First-principles data

compound & space group & case & functional & result \\
\hline
Mg4SiGe & R-3m & neutral Ge-on-Mg antisite (next to 3 Ge and 1 Si), under +1.6% of biaxial strain in the (0001) plane ({111} on the underlying cubic axes), 24-atom cell & PBE & mean outward relaxation of the nearest neighbours around the defect 0.005 Å; maximum displacement of a host atom from its unrelaxed position 0.038 Å \\
Ru2TeSe3 & P21 & - & PBEsol & V/N 18.4 Å^3/atom \\
LiCsSO$_4$ & P6$_3$ & - & HSE06@PBE & computed width of the largest electronic gap close to E$_F$ 7.159 eV; computed electronic gap between occupied and empty levels 7.159 eV \\
TaNb2N3 & P-6m2 & (11-20) surface, 5.9 Å film & PBEsol & electron work function 4.20 eV \\
Cd3TeSSe & No. 8 & - & PBE & K$_0$ 43 GPa \\
PbMgSSe & R3m & (11-20) surface, 8.0 Å film & HSE06@PBE & computed direct band gap 2.512 eV \\
HfZrTaS6 & - & neutral S vacancy (next to 1 Hf and 2 Ta) in a sheet, 27-atom cell & PBE & electron work function 5.20 eV \\
Sc2Co & I4/mcm & (101) surface, 8.4 Å film & SevenNet-l3i5 (machine-learned potential) & surface formation energy 0.84 J/m^2 \\